Computed values

formula  space group  case  method  remark  dρ_0/dc (c → 0) [μΩ cm per at.%]
LaAl2  Fd-3m  Al interstitial (Al(i))  RPBE + defect scattering theory  not checked against measurements; less reliable, as a host atom has left its site; another form may be the real one  17.5